Compound & Symmetry & System & Theory & Remark & Ionization potential (IP) [eV] \\
\hline
BrHIY & P6$_{3}$mc & two-dimensional (2D) nanosheet, 3-layer stack & HISS & doubtful & 6.71 \\